Calculated properties

Compound & Symmetry & Functional & Result \\
\hline
PtTa2 & I4/mcm & BLYP & density of states within about 0.4 eV of the Fermi level 0.849 states/eV per atom \\
Hg6Zn5CdSe4Te8 & Fmm2 & PET-MAD-S 1.6 (machine-learned potential) & bulk modulus 46 GPa \\